DFT results

We ran GGA-PBEsol on a (100) slab of tetragonal HfFe₄Ge₂ [#136] (6.9 Å film) and found that its surface energy γ is 2.34 J m⁻².
We ran GGA-PBEsol on a nanosheet of mercuric iodide (HgI₂) and found that its ionisation energy is 6.36 eV.
We ran PET-OMat-S (machine-learned potential) on Mo substituting for Fe in Hf5FeSb2 [C2/c] (1 in 4) and found that its substitution energy is 0.83 eV.
We ran r²SCAN on the Se_Te defect (site 3 of 3) in triclinic Sc₅GeTe₅ [#2] (1 in 15) and found that its electronic density of states near the Fermi level (within about 0.4 eV) is 0.302 states/eV per atom.
We ran r²SCAN on the (11-20) surface of Hf3N4 [R-3m] (8.5 Å film) and found that its ionisation energy is 3.42 eV.
When the neutral Va_Se defect (site 1 of 5) in a sheet of V₂Sn₂S₃Se₅ (36-atom cell) is calculated with HSE (remark: doubtful: the cells may be in different spin or electronic states, so their differences needn't come from the stated change), the theoretical HOMO-LUMO gap is 0.936 eV.
When the neutral Ruᵢ defect in hexagonal Y₆RuSb₂ [#189] (27-atom cell) is calculated with GGA-PBEsol, the electronic density of states near the Fermi level (within about 0.4 eV) is 0.872 states/eV per atom.
When hexagonal LaHBr₂ [#194] is calculated with vdW-DF2, the cell volume per atom is 27.5 Å3/atom.